Calculated properties

## BaSrYNbO6 in P-1, electrons
r2SCAN with spin–orbit coupling results
absolute Seebeck coefficient S(T = 300 K) at doping level N = 1e+18 cm⁻³: -626 μV K⁻¹
absolute Seebeck coefficient S(T = 300 K) at doping level N = 1e+19 cm⁻³: -429 μV K⁻¹
absolute Seebeck coefficient S(T = 300 K) at doping level N = 1e+20 cm⁻³: -238 μV K⁻¹
absolute Seebeck coefficient S(T = 300 K) at doping level N = 1e+21 cm⁻³: -87 μV K⁻¹

## trigonal Cr2Ga4O9 in P-3c1, no. 165
r2SCAN+U results
gallium phonon band centre: 235 1/cm
chromium phonon band centre: 328 1/cm
oxygen phonon band centre: 490 1/cm

## orthorhombic KGdCO3F2 in Fddd, no. 70
r2SCAN and HSE06 results
position of the strongest infrared absorption band: 1389 1/cm
IR intensity of the most intense mode: 1838 km/mol
ΣI_IR: 4800 km/mol
highest polar longitudinal optical phonon frequency: 1536 1/cm

## monoclinic WTeSe in C2/m, no. 12, 600 K
r2SCAN+rVV10 results
median mean free path of heat carriers: 28 nm
median heat-carrier speed: 2.2 km/s
median phonon scattering time for heat-carrying modes: 9.7 ps

## hexagonal tantalum heminitride in P-31m, no. 162
r²SCAN results
vibrational free energy F_vib at T = 50 K: 55 meV atom⁻¹
vibrational free energy F_vib at T = 100 K: 52 meV atom⁻¹
vibrational free energy F_vib at T = 200 K: 39 meV atom⁻¹
vibrational free energy F_vib at T = 298 K: 17 meV atom⁻¹
vibrational free energy F_vib at T = 600 K: -87 meV atom⁻¹
vibrational free energy F_vib at T = 1000 K: -283 meV atom⁻¹

## ReTe2 in P-1, electrons
r2SCAN with spin–orbit coupling results
remark: The undoped crystal's own electrons and holes change the coefficient by 10 μV/K or more up to 10¹⁹ per cm³ at 600 K and up to 10²⁰ at 900 K, and the second set's often at heavier doping and lower temperature too. Those values, of which some even have their sign reversed, hang on the gap, and on giving electrons and holes the same relaxation time. r2SCAN usually makes a gap too narrow. HSE06 gives these bands a gap of 0.81 eV
maximum power factor divided by relaxation time at 300 K: 10 ×10¹⁰ W/(m K² s)
maximum power factor divided by relaxation time at 600 K: 19 ×10¹⁰ W/(m K² s)
maximum power factor divided by relaxation time at 900 K: 23 ×10¹⁰ W/(m K² s)

## monoclinic Tm3NdS6 in P2_1/m, no. 11
r²SCAN results
mean on-site interatomic force constant (IFC) for Nd: 121 N/m
mean on-site interatomic force constant (IFC) for Tm: 140 N/m
mean on-site interatomic force constant (IFC) for S: 115 N/m

## orthorhombic Al10Ge2O19 in Cmc2_1, no. 36
r²SCAN results
root-mean-square displacement of oxygen atoms along a at 298 K: 0.070 angstrom
rms vibrational amplitude of O in the b direction at 298 K: 0.081 angstrom
root-mean-square displacement of oxygen along the c axis at 298 K: 0.077 angstrom